Relaxed structures from a DFT study of the reaction ZrCp(NMe2)3 → Zr(C5H5)(NMe2)2* + NMe2* (dissociative adsorption) on bare monoclinic HfO2(-111)

They can include metastable forms and reference structures, such as a clean host or a free molecule. Learned potentials proposed many of the starting structures, and made any amorphous part.

A slab (C11H23Hf36N3O72Zr), relaxed in r2SCAN+rVV10 with the first 36 atoms held:
146
Lattice="11.8704 0 0 -4.9449 11.0328 0 0 0 27.5" pbc="T T F"
O 7.925 3.174 6
O 2.319 6.852 6
O -3.286 10.529 6
O 10.59 0.415 6.448
O 4.985 4.093 6.448
O -0.62 7.771 6.448
O 4.385 0.5 6.553
O -1.22 4.177 6.553
O 5.045 7.855 6.553
O 8.164 0.628 6.949
Hf 9.442 2.306 6.904
O 2.559 4.306 6.949
Hf 3.837 5.984 6.904
O -3.046 7.983 6.949
Hf -1.768 9.662 6.904
O 1.771 1.988 7.136
O 8.036 5.665 7.136
O 2.431 9.343 7.136
Hf 3.791 2.556 7.16
Hf -1.815 6.234 7.16
Hf 4.451 9.911 7.16
Hf 6.25 0.095 7.445
Hf 0.579 0.316 7.425
Hf 0.645 3.773 7.445
Hf 6.844 3.994 7.425
Hf 6.91 7.45 7.445
Hf 1.239 7.671 7.425
O 5.826 2.099 7.943
O 0.221 5.776 7.943
O 6.486 9.454 7.943
O -0.571 2.208 8.154
O 5.695 5.886 8.154
O 0.089 9.564 8.154
O 8.513 3.061 8.492
O 2.908 6.738 8.492
O -2.697 10.416 8.492
O 3.734 2.883 9.126
O -1.879 6.57 9.135
O 4.4 10.237 9.13
O 6.633 0.175 9.499
O 1.026 3.855 9.498
O 7.306 7.537 9.505
O 0.228 0.252 9.736
O 6.494 3.944 9.73
O 0.89 7.63 9.733
Hf 5.487 2.023 10.027
Hf 6.158 9.37 10.033
Hf -0.138 5.717 10.053
O 4.218 0.431 10.236
O -1.393 4.104 10.204
O 4.878 7.785 10.195
Hf -0.286 2.234 10.262
Hf 5.984 5.924 10.27
Hf 0.369 9.6 10.314
Hf 8.539 3.534 10.495
Hf 2.933 7.213 10.479
Hf -2.671 10.882 10.501
O 9.639 1.662 10.553
O 4.038 5.353 10.567
O -1.578 9.034 10.569
Hf 8.375 0.076 10.73
Hf 2.761 3.764 10.723
Hf -2.805 7.418 10.783
O 1.766 1.831 11.037
O 2.438 9.189 11.046
O 8.019 5.512 11.067
O 7.214 1.908 11.269
O 1.62 5.615 11.262
O -3.983 9.267 11.312
O 4.521 2.906 11.624
O 5.181 10.236 11.64
O -1.081 6.578 11.655
O -0.285 2.671 12.269
O 5.988 6.406 12.283
O 0.398 9.99 12.335
O 8.814 3.525 12.594
O 3.184 7.258 12.614
O -2.375 10.93 12.657
O 2.409 3.698 12.793
O 3.079 11.025 12.823
O -3.171 7.344 12.891
Hf 1.389 1.794 13.316
Hf 7.601 1.984 13.318
Hf 7.664 5.439 13.329
Hf 1.984 5.684 13.313
Hf 2.09 9.091 13.281
Hf -3.589 9.35 13.353
O 0.22 0.109 13.617
Hf 4.459 3.265 13.579
O 6.483 3.78 13.629
Hf 5.132 10.58 13.603
O 0.068 5.109 13.724
O 5.689 1.467 13.838
Hf -1.212 3.45 13.85
Hf -1.167 6.859 13.767
O 0.906 7.452 13.802
Hf 5.081 7.15 13.88
O 6.377 8.83 13.878
Hf -0.613 10.927 13.941
O 9.459 1.58 14.232
O 3.865 5.274 14.193
O -1.675 8.941 14.232
O 3.251 1.771 14.261
O 9.485 5.257 14.301
O 3.943 9.037 14.274
O 0.325 2.605 14.763
O 6.59 6.268 14.776
O 1.027 9.939 14.809
H -3.011 10.251 15.89
H -3.06 6.873 16.148
N -0.908 6.935 16.072
H 0.451 5.305 16.168
N -0.981 10.799 16.172
H 2.184 0.912 16.34
H 3.738 7.077 16.398
Zr 0.18 8.808 16.369
H 4.314 1.827 16.544
H -1.231 4.886 16.471
C -2.403 10.923 16.51
H 5.754 0.796 16.615
C -0.464 5.654 16.641
H 2.162 6.323 16.696
C -2.206 7.296 16.692
H -2.35 8.383 16.718
H 4.033 9.405 16.734
N 2.168 8.426 16.794
C 4.691 0.844 16.859
H 2.635 10.472 16.879
C 2.805 7.155 16.992
C 3.04 9.507 17.195
H -2.606 10.647 17.548
H -0.31 5.736 17.72
H -2.239 6.957 17.729
H 4.58 0.782 17.945
H 3.109 6.983 18.037
H 3.18 9.533 18.287
H 0.908 9.979 18.695
C 0.067 9.291 18.765
H 1.125 7.311 18.942
C 0.235 7.899 19.105
C -1.191 9.687 19.342
H -1.587 10.692 19.362
C -0.905 7.475 19.77
C -1.784 8.583 19.919
H -1.093 6.47 20.126
H -2.752 8.559 20.401

A slab (C11H23Hf36N3O72Zr), relaxed in r2SCAN+rVV10 with the first 36 atoms held:
146
Lattice="11.8704 0 0 -4.9449 11.0328 0 0 0 27.5" pbc="T T F"
O 7.925 3.174 6
O 2.319 6.852 6
O -3.286 10.529 6
O 10.59 0.415 6.448
O 4.985 4.093 6.448
O -0.62 7.771 6.448
O 4.385 0.5 6.553
O -1.22 4.177 6.553
O 5.045 7.855 6.553
O 8.164 0.628 6.949
Hf 9.442 2.306 6.904
O 2.559 4.306 6.949
Hf 3.837 5.984 6.904
O -3.046 7.983 6.949
Hf -1.768 9.662 6.904
O 1.771 1.988 7.136
O 8.036 5.665 7.136
O 2.431 9.343 7.136
Hf 3.791 2.556 7.16
Hf -1.815 6.234 7.16
Hf 4.451 9.911 7.16
Hf 6.25 0.095 7.445
Hf 0.579 0.316 7.425
Hf 0.645 3.773 7.445
Hf 6.844 3.994 7.425
Hf 6.91 7.45 7.445
Hf 1.239 7.671 7.425
O 5.826 2.099 7.943
O 0.221 5.776 7.943
O 6.486 9.454 7.943
O -0.571 2.208 8.154
O 5.695 5.886 8.154
O 0.089 9.564 8.154
O 8.513 3.061 8.492
O 2.908 6.738 8.492
O -2.697 10.416 8.492
O 3.733 2.882 9.126
O -1.881 6.567 9.136
O 4.402 10.236 9.13
O 6.631 0.174 9.498
O 1.026 3.854 9.499
O 7.307 7.537 9.507
O 0.23 0.25 9.738
O 6.494 3.945 9.729
O 0.889 7.629 9.732
Hf 5.486 2.023 10.026
Hf 6.16 9.368 10.035
Hf -0.139 5.716 10.054
O 4.219 0.43 10.244
O -1.392 4.103 10.206
O 4.877 7.786 10.198
Hf -0.285 2.232 10.262
Hf 5.982 5.924 10.27
Hf 0.37 9.598 10.312
O 9.639 1.661 10.549
Hf 8.539 3.532 10.493
Hf 2.931 7.213 10.479
Hf -2.67 10.878 10.503
O 4.035 5.355 10.566
O -1.58 9.032 10.562
Hf 8.375 0.075 10.728
Hf 2.759 3.766 10.725
Hf -2.804 7.418 10.786
O 1.769 1.828 11.04
O 2.439 9.19 11.041
O 8.017 5.512 11.071
O 7.213 1.906 11.266
O 1.616 5.617 11.266
O -3.981 9.264 11.321
O 4.522 2.913 11.621
O 5.183 10.236 11.639
O -1.078 6.58 11.656
O -0.282 2.665 12.267
O 5.981 6.404 12.284
O 0.39 9.966 12.333
O 8.813 3.515 12.585
O 3.165 7.261 12.617
O -2.37 10.921 12.665
O 2.408 3.703 12.794
O 3.078 11.022 12.82
O -3.167 7.343 12.899
Hf 1.392 1.792 13.317
Hf 7.604 1.982 13.315
Hf 7.659 5.437 13.326
Hf 1.983 5.685 13.322
Hf 2.082 9.096 13.283
Hf -3.582 9.347 13.366
O 0.224 0.106 13.614
Hf 4.461 3.271 13.576
O 6.487 3.779 13.633
Hf 5.136 10.577 13.601
O 0.066 5.104 13.72
O 5.688 1.473 13.817
Hf -1.214 3.438 13.846
Hf -1.171 6.84 13.772
Hf 5.079 7.149 13.885
O 0.909 7.453 13.883
O 6.379 8.829 13.879
Hf -0.605 10.942 13.94
O 9.465 1.577 14.226
O 3.866 5.277 14.191
O 3.256 1.781 14.256
O 9.482 5.234 14.288
O -1.654 8.922 14.256
O 3.942 9.035 14.272
O 0.327 2.603 14.761
O 6.589 6.268 14.774
O 1.041 9.967 14.802
H -3.02 10.123 15.972
N -0.983 6.895 16.077
N -1.009 10.786 16.142
H 2.116 0.847 16.183
H 0.506 5.38 16.181
H 8.833 6.351 16.267
H 3.724 7.26 16.32
Zr 0.112 8.802 16.306
H -1.13 4.836 16.523
H 2.223 6.334 16.511
H -2.717 8.078 16.453
H 3.687 9.665 16.528
C -2.433 10.901 16.478
H 5.708 0.811 16.6
H 4.231 1.787 16.677
C -0.426 5.67 16.659
C -2.328 7.081 16.668
C 4.657 0.798 16.894
C 2.791 7.174 16.915
N 2.044 8.399 16.89
C 2.885 9.519 17.265
H 2.308 10.443 17.332
H -2.597 10.769 17.55
H -0.258 5.767 17.739
H -2.291 6.965 17.755
H 3.112 6.896 17.93
H 4.589 0.622 17.972
H 3.35 9.361 18.247
H -0.277 7.691 18.537
C -0.451 8.763 18.68
H -2.706 8.843 18.833
C -1.745 9.23 19.14
H 1.585 9.338 19.448
C 0.522 9.512 19.454
C -1.549 10.261 20.028
C -0.144 10.435 20.225
H -2.327 10.849 20.498
H 5.259 0.134 20.877

A slab (C11H23Hf36N3O72Zr), relaxed in r2SCAN+rVV10 with the first 36 atoms held:
146
Lattice="11.8704 0 0 -4.9449 11.0328 0 0 0 27.5" pbc="T T F"
O 7.925 3.174 6
O 2.319 6.852 6
O -3.286 10.529 6
O 10.59 0.415 6.448
O 4.985 4.093 6.448
O -0.62 7.771 6.448
O 4.385 0.5 6.553
O -1.22 4.177 6.553
O 5.045 7.855 6.553
O 8.164 0.628 6.949
Hf 9.442 2.306 6.904
O 2.559 4.306 6.949
Hf 3.837 5.984 6.904
O -3.046 7.983 6.949
Hf -1.768 9.662 6.904
O 1.771 1.988 7.136
O 8.036 5.665 7.136
O 2.431 9.343 7.136
Hf 3.791 2.556 7.16
Hf -1.815 6.234 7.16
Hf 4.451 9.911 7.16
Hf 6.25 0.095 7.445
Hf 0.579 0.316 7.425
Hf 0.645 3.773 7.445
Hf 6.844 3.994 7.425
Hf 6.91 7.45 7.445
Hf 1.239 7.671 7.425
O 5.826 2.099 7.943
O 0.221 5.776 7.943
O 6.486 9.454 7.943
O -0.571 2.208 8.154
O 5.695 5.886 8.154
O 0.089 9.564 8.154
O 8.513 3.061 8.492
O 2.908 6.738 8.492
O -2.697 10.416 8.492
O 3.735 2.883 9.126
O -1.878 6.571 9.135
O 4.399 10.238 9.131
O 6.634 0.175 9.5
O 1.026 3.855 9.497
O 7.306 7.536 9.504
O 0.227 0.253 9.736
O 6.494 3.944 9.73
O 0.889 7.63 9.734
Hf 5.488 2.023 10.028
Hf 6.157 9.37 10.032
Hf -0.138 5.718 10.054
O 4.219 0.431 10.232
O -1.393 4.104 10.203
O 4.878 7.786 10.195
Hf -0.286 2.235 10.261
Hf 5.984 5.923 10.269
Hf 0.368 9.601 10.316
Hf 8.539 3.533 10.495
Hf 2.933 7.212 10.479
Hf -2.67 10.884 10.5
O 9.638 1.663 10.555
O 4.04 5.352 10.565
O -1.578 9.035 10.572
Hf 8.375 0.077 10.732
Hf 2.762 3.763 10.722
Hf -2.806 7.418 10.782
O 1.765 1.833 11.034
O 2.435 9.189 11.047
O 8.021 5.511 11.065
O 7.214 1.909 11.272
O 1.62 5.611 11.259
O -3.984 9.267 11.305
O 4.522 2.904 11.627
O 5.182 10.237 11.641
O -1.081 6.579 11.658
O -0.283 2.676 12.268
O 5.991 6.403 12.282
O 0.396 9.997 12.339
O 8.813 3.529 12.598
O 3.189 7.252 12.608
O -2.379 10.938 12.653
O 2.413 3.697 12.794
O 3.077 11.024 12.825
O -3.175 7.343 12.888
Hf 1.39 1.794 13.312
Hf 7.599 1.983 13.322
Hf 7.67 5.439 13.33
Hf 1.984 5.681 13.31
Hf 2.086 9.088 13.279
Hf -3.596 9.354 13.344
O 0.217 0.111 13.618
Hf 4.461 3.26 13.582
O 6.482 3.78 13.63
Hf 5.129 10.578 13.604
O 0.068 5.112 13.729
Hf -1.209 3.454 13.848
Hf -1.162 6.874 13.767
O 0.905 7.449 13.762
O 5.689 1.462 13.852
Hf 5.081 7.146 13.875
O 6.373 8.831 13.884
Hf -0.617 10.913 13.953
O 9.457 1.58 14.232
O 3.862 5.278 14.203
O -1.704 8.958 14.223
O 3.249 1.766 14.261
O 9.493 5.265 14.31
O 3.938 9.026 14.26
O 0.325 2.604 14.762
O 6.593 6.268 14.775
O 1.019 9.914 14.826
H -3.024 7.123 15.883
H -2.984 10.143 16.036
N -0.871 6.98 16.074
H 0.561 5.42 16.155
N -0.981 10.817 16.192
H 2.137 0.866 16.25
H -1.093 4.905 16.439
H 4.291 1.859 16.513
Zr 0.239 8.852 16.476
C -2.4 10.923 16.537
C -0.374 5.711 16.63
H 3.672 7.023 16.626
C -2.223 7.273 16.616
H 4.12 9.372 16.623
H 5.735 0.838 16.673
H 2.785 10.532 16.665
C 4.661 0.888 16.868
N 2.214 8.523 16.891
H -2.307 8.307 16.976
C 3.158 9.601 17.099
H 2.087 6.438 17.172
C 2.799 7.259 17.264
H -2.45 6.625 17.464
H -2.581 10.808 17.614
H -0.216 5.775 17.71
H 4.5 0.854 17.95
H 3.334 9.764 18.169
H 3.153 7.268 18.304
H -1.306 9.89 18.654
C -0.384 9.341 18.796
H -1.16 7.254 19.032
C -0.345 7.952 19.143
C 0.812 9.924 19.336
H 1.089 10.967 19.276
C 0.841 7.708 19.834
C 1.545 8.925 19.961
H 1.167 6.748 20.21
H 2.513 9.047 20.428

A slab (C11H23Hf36N3O72Zr), relaxed in r2SCAN+rVV10 with the first 36 atoms held:
146
Lattice="11.8704 0 0 -4.9449 11.0328 0 0 0 27.5" pbc="T T F"
O 7.924 3.174 6
O 2.319 6.852 6
O -3.286 10.529 6
O 10.59 0.416 6.448
O 4.985 4.093 6.448
O -0.62 7.771 6.448
O 4.385 0.5 6.553
O -1.22 4.177 6.553
O 5.045 7.855 6.553
O 8.164 0.628 6.949
Hf 9.442 2.306 6.904
O 2.559 4.306 6.949
Hf 3.837 5.984 6.904
O -3.046 7.983 6.949
Hf -1.768 9.662 6.904
O 1.771 1.988 7.136
O 8.036 5.665 7.136
O 2.431 9.343 7.136
Hf 3.79 2.556 7.16
Hf -1.815 6.234 7.16
Hf 4.451 9.911 7.16
Hf 6.25 0.095 7.445
Hf 0.579 0.316 7.425
Hf 0.645 3.773 7.445
Hf 6.844 3.994 7.425
Hf 6.91 7.45 7.445
Hf 1.239 7.671 7.425
O 5.826 2.098 7.943
O 0.221 5.776 7.943
O 6.486 9.454 7.943
O -0.571 2.208 8.154
O 5.695 5.886 8.154
O 0.09 9.564 8.154
O 8.513 3.06 8.492
O 2.908 6.738 8.492
O -2.697 10.416 8.492
O 3.74 2.885 9.12
O -1.883 6.598 9.141
O 4.407 10.255 9.125
O 6.632 0.184 9.492
O 1.029 3.84 9.496
O 7.312 7.531 9.504
O 0.233 0.252 9.74
O 6.507 3.952 9.729
O 0.883 7.634 9.73
Hf 5.487 2.015 10.021
Hf -0.154 5.727 10.048
Hf 6.179 9.365 10.048
O 4.205 0.432 10.224
O -1.39 4.102 10.174
O 4.876 7.792 10.172
Hf -0.281 2.229 10.257
Hf 5.985 5.926 10.255
Hf 0.377 9.611 10.297
Hf 8.549 3.543 10.487
Hf 2.931 7.23 10.473
Hf -2.681 10.841 10.531
O 9.649 1.673 10.569
O 4.041 5.356 10.565
O -1.554 9.026 10.597
Hf 8.382 0.079 10.715
Hf 2.764 3.772 10.702
Hf -2.826 7.452 10.816
O 2.428 9.205 11.026
O 1.779 1.8 11.062
O 8.038 5.527 11.083
O 1.619 5.618 11.231
O 7.225 1.917 11.261
O -3.99 9.264 11.329
O 4.532 2.915 11.603
O 5.164 10.229 11.631
O -1.123 6.531 11.669
O 6.022 6.434 12.244
O -0.255 2.715 12.262
O 0.421 10.124 12.302
O 8.855 3.55 12.591
O 3.237 7.256 12.59
O -2.366 10.853 12.748
O 8.045 0.011 12.82
O 2.41 3.719 12.762
O -3.121 7.419 12.97
Hf 1.416 1.783 13.279
Hf 7.636 2.005 13.301
Hf 7.692 5.455 13.296
Hf 1.987 5.69 13.271
Hf 2.056 9.143 13.29
O 0.864 7.474 13.449
Hf 4.484 3.314 13.539
O 6.511 3.803 13.541
O 0.193 0.124 13.605
Hf -3.603 9.377 13.587
Hf 5.112 10.565 13.59
O 0.104 5.12 13.812
Hf -1.101 6.858 13.751
Hf 5.04 7.156 13.801
O 6.315 8.81 13.795
O 5.747 1.523 13.903
Hf -1.187 3.445 13.852
Hf -0.495 10.962 13.948
O 3.304 1.802 14.146
O 9.48 1.606 14.236
O 3.852 5.287 14.188
O -2.368 5.284 14.316
O 3.907 9.035 14.324
O -1.605 8.935 14.46
O 6.513 6.196 14.724
O 0.355 2.583 14.755
O 1.015 9.889 14.79
H 7.263 7.445 15.734
H 1.444 6.229 15.762
H 1.314 8.007 15.925
H 1.993 0.851 15.962
N -3.668 9.372 16.012
N -0.528 6.961 16.08
H 0.218 0.173 16.2
H 6.14 9.744 16.221
N 3.973 0.123 16.264
H -0.446 4.858 16.284
C 0.922 7.055 16.282
H -3.002 7.341 16.303
H 5.4 1.673 16.43
C 7.957 7.975 16.395
H 3.13 2.051 16.509
C 7.099 10.175 16.548
C 2.843 1.002 16.617
Zr -1.512 9.025 16.592
H 6.043 0.051 16.695
H -2.025 5.559 16.662
C -0.952 5.717 16.747
C 5.184 0.694 16.877
H 1.203 6.928 17.333
H 7.602 7.888 17.426
H 2.493 0.856 17.643
H 7.078 10.177 17.644
H -0.675 5.698 17.806
H 5.057 0.853 17.953
H 0.034 7.155 18.811
C -0.64 7.991 18.839
H -2.63 7.015 18.864
C -2.043 7.92 18.876
C -0.257 9.344 18.881
H 0.755 9.719 18.857
C -2.535 9.246 18.976
C -1.432 10.114 19.004
H 3.471 0.15 19.113
H -3.57 9.534 19.07

A slab (C11H23Hf36N3O72Zr), relaxed in r2SCAN+rVV10 with the first 36 atoms held:
146
Lattice="11.8704 0 0 -4.9449 11.0328 0 0 0 27.5" pbc="T T F"
O 7.925 3.174 6
O 2.319 6.852 6
O -3.286 10.529 6
O 10.59 0.415 6.448
O 4.985 4.093 6.448
O -0.62 7.771 6.448
O 4.385 0.5 6.553
O -1.22 4.177 6.553
O 5.045 7.855 6.553
O 8.164 0.628 6.949
Hf 9.442 2.306 6.904
O 2.559 4.306 6.949
Hf 3.837 5.984 6.904
O -3.046 7.983 6.949
Hf -1.768 9.662 6.904
O 1.771 1.988 7.136
O 8.036 5.665 7.136
O 2.431 9.343 7.136
Hf 3.791 2.556 7.16
Hf -1.815 6.234 7.16
Hf 4.451 9.911 7.16
Hf 6.25 0.095 7.445
Hf 0.579 0.316 7.425
Hf 0.645 3.773 7.445
Hf 6.844 3.994 7.425
Hf 6.91 7.45 7.445
Hf 1.239 7.671 7.425
O 5.826 2.099 7.943
O 0.221 5.776 7.943
O 6.486 9.454 7.943
O -0.571 2.208 8.154
O 5.695 5.886 8.154
O 0.089 9.564 8.154
O 8.513 3.061 8.492
O 2.908 6.738 8.492
O -2.697 10.416 8.492
O 3.729 2.853 9.129
O -1.874 6.566 9.127
O 4.392 10.242 9.133
O 6.634 0.179 9.508
O 1.03 3.853 9.494
O 7.291 7.535 9.504
O 0.23 0.26 9.732
O 6.489 3.929 9.726
O 0.884 7.628 9.737
Hf 5.5 2.01 10.027
Hf -0.124 5.706 10.023
Hf 6.129 9.393 10.062
O -1.389 4.11 10.2
O 4.88 7.774 10.22
O 4.226 0.422 10.276
Hf -0.284 2.233 10.266
Hf 5.98 5.907 10.263
Hf 0.364 9.609 10.334
Hf 8.541 3.535 10.492
O 4.021 5.347 10.534
Hf 2.934 7.206 10.47
Hf -2.67 10.876 10.508
O 9.646 1.68 10.564
O -1.58 9.022 10.56
Hf 2.766 3.753 10.723
Hf -2.85 7.43 10.737
Hf 8.416 0.071 10.772
O 8.022 5.508 11.026
O 2.427 9.196 11.034
O 1.764 1.82 11.051
O 7.229 1.904 11.287
O 1.61 5.609 11.261
O -3.978 9.285 11.292
O 4.539 2.929 11.611
O -1.095 6.569 11.627
O 5.175 10.245 11.653
O -0.274 2.7 12.272
O 5.964 6.273 12.291
O 0.364 9.912 12.401
O 8.788 3.579 12.612
O 3.198 7.258 12.597
O -2.389 10.917 12.693
O 2.411 3.69 12.789
O -3.239 7.314 12.811
O 3.112 10.998 12.879
Hf 2.056 9.062 13.211
Hf 1.387 1.775 13.321
Hf 7.583 1.987 13.327
Hf 7.677 5.427 13.342
Hf 1.985 5.669 13.308
Hf -3.614 9.334 13.341
Hf 4.468 3.234 13.568
Hf -1.155 6.878 13.591
O 0.204 0.094 13.655
O 6.488 3.75 13.723
O 0.885 7.445 13.73
O 6.295 8.788 13.72
O 5.647 1.409 13.758
O 0.089 5.124 13.797
Hf 5.131 10.602 13.782
Hf -1.205 3.467 13.854
Hf 5.076 7.102 13.855
O -1.711 8.827 14.112
Hf -0.669 10.881 14.085
O 9.458 1.65 14.191
O 3.252 1.767 14.243
O 3.849 5.265 14.208
O -2.343 5.343 14.331
O 3.839 8.93 14.429
O 0.319 2.603 14.762
O 6.59 6.277 14.782
O 1.407 9.95 14.949
H 6.649 1.22 15.662
H 2.853 6.382 16.068
H 6.158 8.628 16.096
N 5.134 10.516 16.1
N -1.324 10.815 16.066
H -0.747 8.805 16.25
Zr 2.918 9.672 16.327
H 7.201 10.043 16.268
H 2.934 1.747 16.421
H 11.321 1.152 16.537
C 6.218 9.617 16.54
H 9.592 1.491 16.589
C 6.923 1.502 16.679
H 7.665 2.32 16.66
C 10.344 0.744 16.82
C 2.849 7.126 16.853
C -1.127 9.62 16.861
C 3.147 0.827 16.956
H 6.006 1.92 17.124
H 0.691 7.574 17.15
H 5.014 7.296 17.312
H -2.068 9.287 17.329
N 7.385 0.345 17.414
C 1.717 7.734 17.437
H 2.224 0.512 17.469
C 3.999 7.602 17.515
H 6.221 9.508 17.633
H 3.884 1.04 17.749
H -0.407 9.804 17.674
H 10.343 0.571 17.904
C 3.582 8.51 18.514
C 2.169 8.585 18.472
C 7.573 0.724 18.799
H 8.272 1.568 18.888
H 1.541 9.192 19.104
H 6.622 1.048 19.249
H 4.233 9.045 19.19
H 3.026 10.938 19.395

A slab (C11H23Hf36N3O72Zr), relaxed in r2SCAN+rVV10 with the first 36 atoms held:
146
Lattice="11.8704 0 0 -4.9449 11.0328 0 0 0 27.5" pbc="T T F"
O 7.925 3.174 6
O 2.319 6.852 6
O -3.286 10.529 6
O 10.59 0.415 6.448
O 4.985 4.093 6.448
O -0.62 7.771 6.448
O 4.385 0.5 6.553
O -1.22 4.177 6.553
O 5.045 7.855 6.553
O 8.164 0.628 6.949
Hf 9.442 2.306 6.904
O 2.559 4.306 6.949
Hf 3.837 5.984 6.904
O -3.046 7.983 6.949
Hf -1.768 9.662 6.904
O 1.771 1.988 7.136
O 8.036 5.665 7.136
O 2.431 9.343 7.136
Hf 3.791 2.556 7.16
Hf -1.815 6.234 7.16
Hf 4.451 9.911 7.16
Hf 6.25 0.095 7.445
Hf 0.579 0.316 7.425
Hf 0.645 3.773 7.445
Hf 6.844 3.994 7.425
Hf 6.91 7.45 7.445
Hf 1.239 7.671 7.425
O 5.826 2.099 7.943
O 0.221 5.776 7.943
O 6.486 9.454 7.943
O -0.571 2.208 8.154
O 5.695 5.886 8.154
O 0.089 9.564 8.154
O 8.513 3.061 8.492
O 2.908 6.738 8.492
O -2.697 10.416 8.492
O 3.729 2.853 9.129
O -1.874 6.567 9.127
O 4.393 10.243 9.133
O 6.634 0.179 9.508
O 1.031 3.854 9.494
O 7.291 7.535 9.504
O 0.23 0.261 9.732
O 6.489 3.93 9.727
O 0.885 7.629 9.737
Hf 5.5 2.011 10.027
Hf -0.124 5.706 10.023
Hf 6.129 9.393 10.062
O -1.389 4.11 10.199
O 4.88 7.775 10.218
O 4.226 0.422 10.275
Hf -0.284 2.233 10.266
Hf 5.98 5.907 10.263
Hf 0.364 9.61 10.334
Hf 8.541 3.536 10.492
O 4.021 5.347 10.536
Hf 2.934 7.206 10.47
Hf -2.67 10.876 10.509
O 9.647 1.68 10.565
O -1.58 9.022 10.56
Hf 2.766 3.753 10.723
Hf -2.85 7.43 10.736
Hf 8.416 0.071 10.772
O 8.022 5.508 11.026
O 2.427 9.196 11.034
O 1.764 1.82 11.051
O 7.229 1.904 11.286
O 1.61 5.609 11.262
O -3.978 9.285 11.292
O 4.539 2.928 11.611
O -1.095 6.569 11.627
O 5.175 10.245 11.653
O -0.273 2.702 12.272
O 5.964 6.277 12.29
O 0.365 9.915 12.402
O 8.79 3.579 12.611
O 3.198 7.258 12.596
O -2.39 10.917 12.692
O 2.411 3.69 12.789
O -3.238 7.315 12.811
O 3.112 10.999 12.879
Hf 2.058 9.062 13.21
Hf 1.387 1.775 13.321
Hf 7.583 1.988 13.326
Hf 7.677 5.428 13.341
Hf 1.985 5.669 13.308
Hf -3.613 9.335 13.34
Hf 4.467 3.234 13.568
Hf -1.155 6.879 13.591
O 0.204 0.095 13.655
O 6.487 3.752 13.717
O 0.886 7.446 13.728
O 6.295 8.79 13.723
O 5.65 1.411 13.763
O 0.09 5.126 13.799
Hf 5.13 10.602 13.783
Hf -1.204 3.467 13.854
Hf 5.077 7.104 13.855
O -1.711 8.828 14.114
Hf -0.667 10.881 14.087
O 9.457 1.651 14.192
O 3.252 1.766 14.242
O 3.85 5.265 14.207
O -2.343 5.344 14.331
O 3.839 8.931 14.428
O 0.319 2.603 14.762
O 6.589 6.275 14.782
O 1.407 9.95 14.95
H 6.649 1.225 15.674
H 2.847 6.377 16.061
H 6.157 8.632 16.099
N 5.13 10.518 16.102
N -1.317 10.818 16.069
H -0.749 8.806 16.252
Zr 2.915 9.669 16.328
H 7.197 10.05 16.277
H 2.951 1.753 16.422
H 11.313 1.156 16.54
C 6.214 9.621 16.545
H 9.583 1.492 16.587
C 6.917 1.498 16.695
H 7.659 2.317 16.687
C 10.336 0.747 16.821
C 2.847 7.119 16.847
C -1.119 9.624 16.865
C 3.155 0.83 16.958
H 5.998 1.911 17.141
H 0.691 7.569 17.154
H 5.014 7.284 17.297
H -2.057 9.296 17.341
N 7.38 0.337 17.424
C 1.718 7.728 17.437
H 2.226 0.521 17.464
C 4.001 7.592 17.505
H 6.213 9.511 17.637
H -0.391 9.805 17.671
H 3.887 1.037 17.757
H 10.333 0.575 17.905
C 3.589 8.497 18.508
C 2.176 8.575 18.473
C 7.57 0.708 18.81
H 8.267 1.554 18.902
H 1.552 9.181 19.11
H 4.244 9.03 19.182
H 6.619 1.029 19.264
H 3.027 10.921 19.402
